When the band of the bend of OH bonded to Si (mixed with the Si-O stretch of OH bonded to Si; motion of the slab's own bonds; one mode per cell) at the reacting site after the step O-H* + O-Ru(EtCp)* → (O)2Ru* + EtCpH (earlier: Ru(EtCp)(dmpd) binds at O-H and loses dmpd as Hdmpd; dmpd = 2,4-dimethylpentadienyl) on amorphous SiO$_2$ with a surface OH density of 4.1 nm⁻² (1.5 nm² supercell) is calculated with rev-vdW-DF2 (remark: such values missed their lab check in r2SCAN+rVV10; one small patch, and a learned potential made the glass; the product may have lower forms), the harmonic normal-mode frequency is 818 cm⁻¹.

We ran r²SCAN-D4//ωB97X-D3(BJ) on the oxo-transfer reaction RhH(PF$_3$)$_3$ + N$_2$O → RhH(O)(PF$_3$)$_3$ + N$_2$ in the gas phase (remark: the same calculation in ωB97M-V missed its lab check on activation energies; a far lower saddle may exist) and found that its ΔH‡ (298 K, singlet path, vs. separated reactants) is 159.1 kJ/mol.

We ran rev-vdW-DF2 on the reaction Ni(tmeda)(C2H5)Cl* → Ni(tmeda)(C2H4)Cl* + H* on Al-terminated Ni2Al3(10-11) (tmeda: tetramethylethylenediamine) (remark: this method puts whole depositions too far uphill; a bond is so stretched that an adsorbate may be little more than its pieces; a pose with a barely broken bond is lower) and found that its energy change of the surface reaction, each species adsorbed on its own is 0.20 eV.

We ran HSE06-D3(BJ) on r²SCAN+rVV10 geometries on one S atom on free-standing monolayer h-BN with a four-atom hole (one N and its three neighbours) (at its deepest site) (remark: bonds of the sheet break open) and found that its total magnetic moment is 4 Bohr magnetons and its computed band gap at Γ for a periodic sheet of 68 atoms is 1.44 eV.

When a Ga vacancy near the GaN(0001)/Al$_2$SiO$_5$ interface (depth 6.1 Å in GaN, interface 1 = Ga-polar (0001) GaN meeting Al$_2$SiO$_5$, 4 N nearest neighbours) is calculated with HSE06 (remark: one site in one model; a metastable level; the defect moves or rebonds away from this site; not converged with the cell's size; this method missed its lab check), the thermodynamic charge transition level ε(+3/+2) referenced to the GaN valence band maximum is 1.05 eV, the thermodynamic transition level (+3/+2), energy below the conduction band edge of GaN is 2.16 eV, the thermodynamic transition level ε(+3/+2) relative to the valence band maximum of amorphous Al$_2$SiO$_5$ is 1.84 eV and the (+3/+2) charge transition level below the CBM of amorphous Al$_2$SiO$_5$ is 3.88 eV.

We ran transition-state theory with Eckart tunneling on ωB97M-V//ωB97X-D3(BJ) on the gas-phase proton-transfer reaction BCl$_2$F + HF → BClF$_2$ + HCl (remark: this method missed its lab check on rates) and found that its log10 of the reaction efficiency k/k$_{coll}$ at 100 °C in the high-pressure limit is -10.9, its log10 of the reaction efficiency k/k$_{coll}$ at 200 °C in the high-pressure limit is -9.4, its log10 of the reaction efficiency k/k$_{coll}$ at 300 °C in the high-pressure limit is -8.5 and its log10 of the reaction efficiency k/k$_{coll}$ at 400 °C in the high-pressure limit is -7.7.

When F bound to the C vacancy in W$_2$C (P$\bar{3}$1m, No. 162) (lowest-energy C site, F coordinated by 6 W and 1 C) is calculated with r2SCAN, the shortest F-W interatomic distance is 2.24 Å, the shortest F-C interatomic distance is 2.78 Å and the d(F–V_C) with the vacancy at the nearest ideal C site is 1.85 Å.

We ran r2SCAN on an O atom (bonded to 4 In; 2.82 Å from the defect) at an O vacancy (charge 0; the missing O was bonded to 2 In and 1 Ga; nearest metals In at 1.6 Å, Ga at 1.6 Å, In at 2.3 Å, In at 3.2 Å and Ga at 3.5 Å) in a-In-Ga-O (cation ratio In:Ga = 3:1) (remark: not checked against measurements; a learned potential made the glass; with the core hole its sign may differ) and found that its ΔE$_B$(O 1s, initial state) with respect to the pristine-film O average is 0.62 eV and its defect-induced initial-state shift in the O 1s binding energy of the same atom is -0.02 eV.

When solid Sc(C9H15O2)3 (C9H15O2 has SMILES CCCCC(C(C)=O)=C(C)[O-]) (molecular solid, P$\bar{1}$, 2 f.u. per primitive cell, assumed isostructural with the cobalt analogue) is calculated with PBE0-D4//rev-vdW-DF2 (remark: the same calculation in rev-vdW-DF2 missed its lab check on differences between like compounds), the electronic energy change on sublimation (no vibrational terms) is 165.6 kJ/mol, the ΔH$_{subl}$ at 298 K (est., static energy less 2RT) is 160.7 kJ/mol and the DFT-D4 dispersion term in the electronic sublimation energy is 183.1 kJ/mol.

When a gain peak (mostly the O-H stretch of hydrogen-bonded OH bonded to Ga) in the infrared difference spectrum (after less before, reacting groups only, field normal to the surface, 20 cm-1 line width) of the step O-H* + Si(OEt)4 → O-Si(OEt)3* + EtOH on amorphous InGaZnO$_4$ with a surface OH density of 6.9 nm⁻² (1.2 nm² supercell) is calculated with r²SCAN+rVV10 (remark: not checked against measurements; one small patch, and a learned potential made the glass; the product may have lower forms), the ΔI$_{IR}$ gained per cell (equal-height single line) is 42 km/mol.

When an interstitial H atom near the interface of an Al$_2$O$_3$ layer on Ge(001) (d = 7.0 Å into Ge, interface 2, lower Ge (001)/Al$_2$O$_3$, q = +1: bonded to 2 Ge, q = -1: bonded to 1 Ge) is calculated with r2SCAN (remark: one site in one model; the same calculation in HSE06 missed its lab check), the E$_t$ − E$_v$ (+1/-1), Ge is 0.15 eV.

When the ligand transfer F* + AlCl(CH3)2 → Cl* + AlF(CH3)2, which hands Cl to a top Mg atom (originally bonded to 5 F) on MgF$_2$(110) (surface unit cell of 1.58 nm²) is calculated with r²SCAN+rVV10 (remark: not checked against measurements; the ligand ends on another atom), the net reaction energy including product desorption, relative to the separated reactants is 0.13 eV.

We ran HSE06 ΔSCF on a Ge atom (bonded to 1 F at 1.76 Å, 2 Si at 2.37 to 2.44 Å and 1 Ge at 2.47 Å; bonded to the added F; 1.5 Å into the Si0.25Ge0.75 from the interface) at a Ge dangling bond (backed by two Si and one Ge) with added F (charge 0; 0.6 Å into the Si0.25Ge0.75 from the interface) in a stack of SiO2 on relaxed Si0.25Ge0.75(001) (remark: atoms' shifts narrowly missed their lab check; one small model of the interface; the alloy is an ordered stand-in) and found that its Ge 2p core-level shift relative to the mean binding energy inside defect-free Si$_{0.25}$Ge$_{0.75}$ is 0.48 eV.

When the Ca-N pair (Ca$_{Hf}$–N$_{O}$) in baddeleyite-type HfO$_2$ (charge state +3, at the O site coordinated by 3 Hf at 2.04–2.14 Å) is calculated with r2SCAN (remark: such values missed their lab check), the initial-state shift in O 1s core-electron binding energy (ΔCEBE) from its perfect-crystal value, for a single atom 1.3 Å from the defect center is 3.09 eV, the initial-state shift in O 1s core-electron binding energy (ΔCEBE) from its perfect-crystal value, for a single atom 2.0 Å from the defect center is 3.04 eV, the initial-state shift in O 1s core-electron binding energy (ΔCEBE) from its perfect-crystal value, for a single atom 2.5 Å from the defect center is 0.11 eV, the initial-state shift in O 1s core-electron binding energy (ΔCEBE) from its perfect-crystal value, for a single atom 2.7 Å from the defect center is 0.34 eV, the initial-state O 1s core-level binding-energy shift relative to the perfect crystal (single atom 2.8 Å from the defect center, lower value of the 2 inequivalent sites at that distance) is 0.53 eV and the initial-state chemical shift of the oxygen 1s binding energy, referenced to the perfect lattice, for the atom with the higher value of 2 distinct kinds lying 2.8 Å from the centre of the defect is 0.68 eV.

When the Y-H pair (Y$_{Zr}$–H$_{i}$) in HfZrO$_4$ (Pc, No. 7) (polar orthorhombic phase, Hf and Zr in alternate (001) planes, charge -2, atom: O with 2 Hf at 2.06 to 2.32 Å, 1 Zr at 2.21 Å, 1 Y at 2.22 Å and 3 O at 2.41 to 2.59 Å, 2.2 Å from the defect) is calculated with r2SCAN, the QTAIM atomic charge of O in the ground state is -1.34 e and the shift in the QTAIM atomic charge of O from its value in the defect-free crystal is -0.02 e.

When an O atom (neighbours Ga at 1.90 Å (which has 4 O), Ga at 1.91 Å (4 O), Zn at 1.95 Å (4 O), Zn at 2.27 Å (4 O); 1.59 Å from the defect) at an O vacancy (charge +2; the missing O was bonded to 1 In, 1 Ga and 2 Zn; nearest metals Zn at 2.1 Å, Zn at 2.3 Å, Ga at 2.3 Å, In at 2.6 Å and Ga at 2.9 Å) in amorphous In-Ga-Zn oxide (In:Ga:Zn = 1:1:4) is calculated with HSE06 ΔSCF on r²SCAN geometries (remark: not checked against measurements; a learned potential made the glass; without the cell's charged background, about 0.2 eV higher per unit of positive charge), the O 1s binding energy relative to the average for oxygen in the defect-free film is 1.27 eV.

When the vacancy-O pair (Vac$_{Ge}$–O$_{i}$) in zinc-blende SiGe (F$\bar{4}$3m, No. 216) (ordered-alloy cell, N↑ − N↓ equivalent to 1 μB with defect charge -1 and 0 μB with defect charge -2) is calculated with HSE06 (remark: the same atoms are lower as another defect; such energies were too low in their lab check), the vertical luminescence energy for conduction-band electron capture, initial defect charge -1 is 0.12 eV, the vertical excitation energy from the defect level to the CBM, initial charge state -2 is 0.42 eV, the vertical transition energy for radiative hole capture, initial charge state -2 is 0.67 eV and the Franck-Condon photoionization energy for hole release from charge -1 is 0.98 eV.

When GaSb (F-43m) (in biaxial tension in (110), equal strains in the plane, free along its normal) is calculated with r2SCAN, the min. phonon freq. (14% biaxial strain, small-supercell q-points, excl. Γ acoustic modes, imaginary if < 0) is 1.10 THz.

When an ordered alloy with Pb substituting for 1 of 16 W atoms in W (Im$\bar{3}$m, No. 229) (neutral W$_{15}$Pb supercell, space group Pm-3m, uniaxial tension along [100], transverse stresses relaxed) is calculated with r2SCAN, the energy relative to the unstrained structure at 1% tensile strain is 1.7 meV per atom, the energy relative to the unstrained structure at 2.5% tensile strain is 10.4 meV per atom, the energy relative to the unstrained structure at 5% tensile strain is 38.6 meV per atom, the energy relative to the unstrained structure at 7.5% tensile strain is 79.7 meV per atom, the energy relative to the unstrained structure at 10% tensile strain is 128.5 meV per atom and the energy relative to the unstrained structure at 12.5% tensile strain is 180.2 meV per atom.

When RuCl₄(a) → RuCl₃(a) + Cl(a) on Al-terminated RuAl(100) predosed to a coverage of 16.7 H atoms/nm² (1.07 nm² cell) is calculated with RPBE//rev-vdW-DF2 (remark: the layer rearranges into a higher form than its reference, and a lower one may exist), the change in transition-state energy from the clean surface, with both energies relative to the gas is 0.52 eV.

When an O atom (bonded to 2 Ga and 1 Zn; 3.12 Å from the defect) at interstitial H (charge -1; as a hydroxyl; nearest metals Ga at 2.5 Å, Zn at 2.5 Å, Ga at 2.6 Å, Ga at 2.7 Å and Ga at 2.9 Å) in a-Ga-Zn-O (cation ratio Ga:Zn = 5:1) is calculated with HSE06 on r²SCAN geometries (remark: such values missed their lab check; a learned potential made the glass; metals trap two of the electrons), the electric quadrupole coupling constant C_Q of the O-17 nucleus is 6.30 MHz.

We ran RPBE//rev-vdW-DF2 on NH$_3$* + F* → NH$_2$* + HF* at the Si-terminated (021) facet of ZrSi$_2$, Miller indices referred to axes c < a < b (remark: not checked against measurements) and found that its energy change of the surface reaction, each species adsorbed on its own is 0.55 eV.

We ran CCSD(T)//ωB97X-D3(BJ) on the gas-phase proton-transfer reaction Si(CH$_3$)$_3$(NH$_2$) + NH$_3$ → Si(CH$_3$)$_2$(NH$_2$)$_2$ + CH$_4$ (remark: the same calculation in ωB97M-V missed its lab check on activation energies) and found that its ΔH‡ (298 K, singlet path, vs. separated reactants) is 196.2 kJ/mol.

We ran r2SCAN on an O atom (bonded to 1 In and 3 Zn; 3.29 Å from the defect) at an O vacancy holding one H (charge +1; as H on metal; the missing O was bonded to 4 In; nearest metals In at 2.1 Å, In at 2.2 Å, In at 2.4 Å, In at 2.7 Å and Zn at 3.0 Å) in amorphous 2:1:3 indium-gallium-zinc oxide (remark: not checked against measurements; a learned potential made the glass; without the cell's charged background, about 0.2 eV higher per unit of positive charge; with the core hole its sign may differ) and found that its ΔE$_B$(O 1s, initial state) with respect to the pristine-film O average is 0.09 eV and its defect-induced initial-state shift in the O 1s binding energy of the same atom is 0.12 eV.

When Si-site Ti at the (111) twin boundary in NiSi (MnP structure type) (one solute per 1.14 nm² of boundary area) is calculated with PBEsol (remark: not checked against measurements; the cut leaves faces that lie above the crystal's plain ones), the change in Griffith work of interfacial separation per solute atom (Rice-Wang, negative if embrittling), solute at the energetically preferred site on either fracture surface is -0.29 eV.

We ran r²SCAN+rVV10 on a surface Al atom (bonded to 3 N, and to Si of the adsorbate; 0.1 Å above the adsorbate-free surface's top heavy atom) beside the adsorbed product of the step Si2Cl6 → SiCl3* + SiCl3* (SiCl3 = trichlorosilyl) on clean (10$\bar{1}$0)-oriented AlN surface (adsorbed at an areal density of 1.08/nm²) (remark: the product may have lower forms) and found that its distance from Al to its nearest bonded N neighbour is 1.84 Å, its largest bonded Al–N distance is 2.03 Å and its bond length between surface Al and adsorbate Si is 2.69 Å.

We ran r²SCAN on HSE06 geometries on Mg on Si's site next to P on Si's site in 4H-SiC (P63mc) (4H polytype, charge +1, spin 1, on the quasi-cubic site of Si and the quasi-cubic site of Si, about C1 symmetry, nucleus: Si with 4 C at 1.85 to 1.89 Å, 3.77 Å from the atom with the most spin) and found that its local spin population from Voronoi analysis is -0.001 electrons.

When the reaction SiH3Cl* → SiH3* + Cl* on Si-terminated C54-TiSi2(111) precovered with 15.4 F per nm² (1.36 nm² cell) is calculated with harmonic transition-state theory on r²SCAN+rVV10//rev-vdW-DF2 (remark: the same calculation in rev-vdW-DF2 missed its lab check on clean surfaces' barriers; the layer has a lower arrangement that the search missed; the barrier may be too high, as the path starts above the reactants' lowest state; the surface itself rearranges; counts from the reactant's rearranged layer; the top may be too high, as its layer is in a higher form than the reactant's; may include a further rebuilding of the surface), the log₁₀ of the reaction probability per gas-surface collision at 300 °C, without blocking by the layer is -20.2.

We ran LAK on r²SCAN geometries on an O atom (bonded to 1 Ga and 2 Zn; to 1 Ga and 3 Zn without the defect; 2.49 Å from the defect) at an O vacancy (charge +2; the missing O was bonded to 1 Ga and 3 Zn; nearest metals Zn at 2.0 Å, Zn at 2.5 Å, Zn at 2.8 Å, Zn at 2.8 Å and Ga at 3.0 Å) in amorphous 1:3:6 indium-gallium-zinc oxide (remark: such values missed their lab check; a learned potential made the glass; includes a lasting rearrangement of the glass) and found that its electric quadrupole coupling constant C_Q of the O-17 nucleus is 3.72 MHz.

When grain-boundary diffusion of Ru in the Σ9 (114)[1$\bar{1}$0] symmetric tilt boundary of bcc Mo is calculated with PBEsol (remark: the same calculation in r2SCAN missed its lab check), the activation energy for migration of the Ru–vacancy pair on Mo sites along [1$\bar{1}$0] is 1.30 eV, the activation energy for migration of the Ru–vacancy pair on Mo sites along [22$\bar{1}$] is 1.75 eV, the energy barrier for Ru interstitial or interstitialcy migration along [1$\bar{1}$0] is 1.20 eV and the energy barrier for Ru interstitial or interstitialcy migration along [22$\bar{1}$] is 2.06 eV.

We ran HSE06 on a Ba atom occupying a Zr lattice site (Ba$_{Zr}$) in monoclinic ZrO$_2$ (overall spin moment 2 μB when the defect charge is +2, 1 μB when it is +1) (remark: the same atoms are lower as another defect; such energies were too low in their lab check) and found that its vertical luminescence energy for conduction-band electron capture, initial defect charge +2 is 3.28 eV.

We ran r2SCAN on an O atom (bonded to 3 Ga; 3.19 Å from the defect) at an O vacancy with two H 4.0 and 5.8 Å away (charge +2; as one H on metal and a hydroxyl; the missing O was bonded to 3 Ga; the metals nearest to the vacant site are Ga at 2.1 Å, Ga at 2.2 Å, Ga at 2.6 Å, Ga at 2.8 Å and Ga at 3.0 Å) in a-In-Ga-O (cation ratio In:Ga = 1:5) (remark: not checked against measurements; a learned potential made the glass; includes a lasting rearrangement of the glass; without the cell's charged background, about 0.2 eV higher per unit of positive charge; with the core hole its sign may differ) and found that its ΔE$_B$(O 1s, initial state) with respect to the pristine-film O average is 1.05 eV and its defect-induced initial-state shift in the O 1s binding energy of the same atom is 0.11 eV.